DFT results

Compound  Space group  System  Theory  Remark  Result
ZnPb$_{2}$CdO$_{4}$  Imm2, orthorhombic  -  GGA-PBEsol  doubtful  hole effective mass (harmonic mean over directions) 1.351 m₀
LiTiIrSn  F-43m  -  r²SCAN  -  hole effective mass (harmonic mean over directions) 0.772 m₀; isotropic shear modulus μ (Hill approximation) 73.82 GPa; E$_{Hill}$ 191.3 GPa; elastic constant C$_{11}$ 218.4 GPa; elastic constant C$_{12}$ 124.6 GPa
KAg3ZrSe2S2  Cmm2  +1% biaxial strain in the (001) plane  AM05  -  hole effective mass (harmonic mean over directions) 0.880 m₀
Cu4Hg2SiGeS8  Amm2  -  LDA  doubtful: the gap is so narrow that the bands may be inverted  hole effective mass (harmonic mean over directions) 0.169 m₀
CrAgKO$_{4}$  I$\bar{4}$, tetragonal  -  GGA-PBEsol  doubtful  hole effective mass (harmonic mean over directions) 7.290 m₀
Pd4Te3SeBr8  Cm  on the lattice of Pd4Te3SeI8  r2SCAN+D3(BJ)  -  hole effective mass (harmonic mean over directions) 2.418 m₀
MgSrO$_{4}$  C2, monoclinic  -  GGA-PBEsol  -  hole effective mass (harmonic mean over directions) 1.775 m₀; isotropic shear modulus μ (Hill approximation) 38.95 GPa; E$_{Hill}$ 103.7 GPa; isotropic Poisson ratio (VRH) 0.331; polycrystalline longitudinal elastic wave velocity v$_{l}$ 6.194 km s⁻¹
PbPtH$_{6}$  R$\bar{3}$m, rhombohedral  -  vdW-DF-cx  -  hole effective mass (harmonic mean over directions) 1.097 m₀
NbAuN$_{2}$  R$\bar{3}$m, rhombohedral  -  r²SCAN  -  hole effective mass (harmonic mean over directions) 0.117 m₀
C$_{22}$H$_{14}$N$_{2}$  P2$_{1}$/c, monoclinic  at 1 GPa  r2SCAN+D3(BJ)  -  hole effective mass (harmonic mean over directions) 2.044 m₀
CF$_{5}$NS$_{2}$  P$\bar{1}$, triclinic  -1% biaxial strain in the (100) plane  LDA  doubtful  hole effective mass (harmonic mean over directions) 6.411 m₀
Zn$_{3}$SeTe$_{2}$  C222, orthorhombic  -  HLE17  -  hole effective mass (harmonic mean over directions) 0.417 m₀
CsCdCoH6  P312  at 6 GPa  GGA-PBEsol  doubtful  hole effective mass (harmonic mean over directions) 7.595 m₀
Ca2PN3  Cmce  -  GGA-PBEsol  doubtful  hole effective mass (harmonic mean over directions) 0.710 m₀
wadsleyite-type zinc silicate  -  -2.4% biaxial strain in the (100) plane  r²SCAN  -  hole effective mass (harmonic mean over directions) 1.220 m₀; E$_{strain}$ 12.09 meV atom⁻¹; mean biaxial stress (tension positive) -8.269 GPa
HfO2  Pbcn  -1.5% uniaxial strain along [001]  r²SCAN  -  hole effective mass (harmonic mean over directions) 2.587 m₀; E$_{strain}$ 2.092 meV atom⁻¹; stress along the uniaxial loading direction (positive for tension) -3.503 GPa
In$_{4}$ZnP$_{4}$Se  R3m, rhombohedral  +1.6% biaxial strain in the (0001) plane  r²SCAN  -  hole effective mass (harmonic mean over directions) 0.193 m₀; E$_{strain}$ 5.486 meV atom⁻¹; mean biaxial stress (tension positive) 2.167 GPa
MgCaRb$_{2}$Sb$_{2}$  P$\bar{4}$m2, tetragonal  -0.5% uniaxial strain along [001]  PBEsol+D3  doubtful  hole effective mass (harmonic mean over directions) 0.835 m₀
TiSOCl$_{6}$  P$\bar{1}$, triclinic  -3% biaxial strain in the (001) plane, other dimensions held  r2SCAN+D3(BJ)  -  hole effective mass (harmonic mean over directions) 2.355 m₀; E$_{strain}$ 4.903 meV atom⁻¹; mean biaxial stress (tension positive) -0.965 GPa
HfGeSi$_{2}$O$_{8}$  P3, trigonal  +1.6% biaxial strain in the (0001) plane  r²SCAN  doubtful  hole effective mass (harmonic mean over directions) 2.370 m₀
Ba2ZrS2Te2  I4/mmm  -  r²SCAN  doubtful: the gap is so narrow that the bands may be inverted  hole effective mass (harmonic mean over directions) 0.336 m₀
C$_{2}$H$_{18}$ZnN$_{2}$O$_{12}$S$_{2}$  P$\bar{1}$, triclinic  at 1 GPa  r2SCAN+rVV10+SOC  doubtful  hole effective mass (harmonic mean over directions) 4.869 m₀
HfAgBaNaS$_{4}$  P$\bar{4}$2$_{1}$m, tetragonal  -  GGA-PBEsol  -  hole effective mass (harmonic mean over directions) 1.772 m₀; configurational energy (I$\bar{4}$ ordering taken as zero) 11.61 meV atom⁻¹
Cu$_{2}$MgF$_{12}$  P$\bar{4}$m2, tetragonal  at 2 GPa  rev-vdW-DF2  doubtful: the gap is so narrow that the bands may be inverted  hole effective mass (harmonic mean over directions) 1.946 m₀
C$_{14}$H$_{24}$Si$_{2}$  C2/m, monoclinic  at 1 GPa  rVV10  doubtful  hole effective mass (harmonic mean over directions) 2.401 m₀
As$_{2}$S$_{2}$Se  R$\bar{3}$m, rhombohedral  +1.5% biaxial strain in the (0001) plane, other dimensions held  r²SCAN  -  hole effective mass (harmonic mean over directions) 0.656 m₀
Zn$_{5}$MgSe$_{2}$Te$_{4}$  P3m1, trigonal  +2.4% biaxial strain in the (0001) plane  GLLB-SC  -  hole effective mass (harmonic mean over directions) 0.311 m₀
C10H12O8  P-1  at 4.5 GPa  HSE06+D3(BJ)  doubtful  hole effective mass (harmonic mean over directions) 3.497 m₀
Hf$_{2}$La$_{2}$SiO$_{9}$  C2/m, monoclinic  on the lattice of La2Ti2SiO9  GGA-PBEsol  doubtful  hole effective mass (harmonic mean over directions) 1.546 m₀
Cu2InGaS4  I-42m  at 6 GPa  TASK  -  hole effective mass (harmonic mean over directions) 0.472 m₀
ilmenite-type calcium stannate  -  -4.5% biaxial strain in the (0001) plane, other dimensions held  GGA-PBEsol  doubtful  hole effective mass (harmonic mean over directions) 2.342 m₀
K$_{3}$AsP$_{2}$  C2/c, monoclinic  -  GGA-PBEsol  doubtful  hole effective mass (harmonic mean over directions) 2.606 m₀